DFT results

Q: What does r2SCAN+rVV10 give for a gain peak (mostly the bend of OH bonded to Si) in the infrared difference spectrum (after less before, reacting groups only, field normal to the surface, 20 cm-1 line width) of the step O-H* + HfCp(NMe2)3 → O-Hf(C5H5)(NMe2)2* + HNMe2 on SiO2(101) (α-cristobalite, 4.9 single silanols/nm²) (1.6 nm² cell) (remark: not checked against measurements; the product may have lower forms)?
A: The IR intensity increase ΔI per cell, as one line of the same peak height is 62 km/mol.

Task: estimate the HSE06 on r2SCAN geometries result for a Ga atom (neighbours O at 1.78, 1.84, 1.85 and 1.87 Å; nearest metal Zn at 2.70 Å; 2.51 Å from the defect) at interstitial H (charge 0; as H on metal; nearest metals Zn at 1.8 Å, Zn at 2.3 Å, Zn at 2.3 Å, Ga at 2.3 Å and Ga at 2.5 Å) in amorphous indium gallium zinc oxide with an atomic ratio of In:Ga:Zn = 4:1:1 (remark: a learned potential made the glass; the structure isn't a minimum in HSE06; this form is never the stable one in HSE06).
Answer: local s spin magnetization inside the PAW sphere -0.002 electrons, p-orbital spin population in the atom's PAW sphere -0.004 electrons and d-orbital spin population in the atom's PAW sphere -0.001 electrons

Q: What does GGA-PBEsol give for the Σ51 (1 1 10)[1-10] symmetric tilt grain boundary in bcc Nb (remark: the same calculation in r2SCAN missed its lab check)?
A: The σ_GB (grain boundary energy) is 0.896 J/m^2.

Q: What does r2SCAN+rVV10//rev-vdW-DF2 give for IrI2 adsorbed on Si-terminated IrSi(011) (axes b < a < c) (remark: the same calculation in rev-vdW-DF2 missed its lab check)?
A: The formation energy, ΔE_form, using solid Ir, HI gas and H2 gas as references is -2.54 eV.

Task: estimate the ωB97M-V//ωB97X-D3(BJ) result for the gas-phase fragmentation reaction [Ru(CO)3(NH3)]⁺ → [CO]⁺ + Ru(CO)2(NH3) (remark: not checked against measurements).
Answer: dissociation energy at 0 K 9.30 eV

Q: What does r2SCAN meta-GGA give for PbPd2La2 [P4/mbm] (r2SCAN structure)?
A: The resistivity–mean free path product for transport along a, constant-λ approximation is 21.6 ×10⁻¹⁶ Ω m², the product of bulk resistivity and electron mean free path for current along c, with constant mean free path is 17.5 ×10⁻¹⁶ Ω m² and the resistivity-mean free path product ρλ in the constant-λ approximation (from the orientationally averaged conductivity) is 20.0 ×10⁻¹⁶ Ω m².

Task: estimate the ωB97M-V//ωB97X-D3(BJ) result for the Ru(CO)2⁺ + H + 2e⁻ channel in electron ionization of gaseous RuH(CO)2 (remark: not checked against measurements).
Answer: thermochemical onset at 0 K 10.02 eV

Q: What does r2SCAN-D4//ωB97X-D3(BJ) give for the gas-phase dissociation Ti(OtBu) → Ti + OtBu (remark: not checked against measurements; a ground state's spin is unsure)?
A: The BDE at 0 K is 4.39 eV.

Task: estimate the r2SCAN+rVV10//rev-vdW-DF2 result for the reaction CHC(O)CHCO* → OCCHCO* + CH* on Co(0001) (remark: not checked against measurements).
Answer: ΔE_rxn (species adsorbed separately) -0.05 eV

Task: estimate the scalar-relativistic CCSD(T) result for a free pair of neutral potassium and bismuth atoms (lowest electronic state found, head-on collision, by centre-of-mass energy) (remark: not checked against measurements).
Answer: minimum interatomic separation R_min in a collision at 300 eV 0.901 Å, minimum interatomic separation R_min in a collision at 1000 eV 0.645 Å and minimum interatomic separation R_min in a collision at 3000 eV 0.4509 Å

Task: estimate the harmonic transition-state theory on RPBE//rev-vdW-DF2 result for the reaction AlH3(N(CH3)3)* → AlH3* + N(CH3)3* on Al/Ni-terminated NiAl(110) precovered with 22.4 Ni per nm² (0.94 nm² cell) (remark: a bond is so stretched that an adsorbate may be little more than its pieces; an adsorbed state may be short-lived; it may split as it lands; the barrier may be far too high, as the path may not begin at the reactant's lowest pose; only an estimate, as no saddle converged; may be too fast, as any rise to the separated fragments isn't counted).
Answer: log10 of the forward rate constant in s⁻¹ at 200 °C 4.2, log10 of the forward rate constant in s⁻¹ at 300 °C 5.8 and log10 of the forward rate constant in s⁻¹ at 400 °C 6.9

Task: estimate the r2SCAN meta-GGA result for Nb at the coincidence interface of Mo(110) with β-Si3N4(0001) (one solute atom per 1.05 nm², matched at 15:2 surface cells, rotated by 19.5°, Si3N4 strained by 3.6% and 1.5%) (remark: not checked against measurements; an idealized interface, with no sites tried inside the Si3N4).
Answer: E_seg^FS, solute from a bulk substitutional site in Mo to the Mo fracture surface (negative = binding) -0.19 eV